DFT results

Calculations on the bismuth nickel selenide BiNiSe [P2_13, #198] with DFT-r2SCAN yield a formation energy per atom of -0.25 eV per atom.